Computed values

Calculations on cubic Al₄As₃Sb in P4̄3m (light: 638, lifetime: 1, gap: HSE06, bands: semilocal) with a photovoltaic cell's simulation (drift-diffusion, with HSE06's gap and AMSET on r2SCAN's bands) yield a PCE under a 638 nm laser of 23.1 %, an open-circuit photovoltage under laser excitation at 638 nm of 0.72 V, a zero-bias spectral responsivity (SR) at a laser wavelength of 638 nm of 442 mA/W and a fill factor (FF) under a 638 nm laser of 72 %.